DFT results

formula  system  method  μ_Mn in the PAW sphere at defect charge state q = +1 [Bohr magnetons]  μ_Mn in the PAW sphere at defect charge state q = 0 [Bohr magnetons]  μ_Mn in the PAW sphere at defect charge state q = -1 [Bohr magnetons]
ferroelectric SBT  manganese-for-bismuth substitution  r2SCAN  2.73  3.68  4.51